Computed values

hybrid DFT (HSE06) run on B3 AlP, silicon dopant on a phosphorus site (SiP), defect charge of -1 finished: distance from Si to Al (the 4 nearest Al) = 2.37 Å, stretching force constant between Si and Al (the 4 nearest Al) = 8.3 eV/Å²